{"compound": "LaY4Mg5", "space_group": "P4/mmm", "method": "DFT-r2SCAN", "net spin moment [μ_B/atom]": 0.02}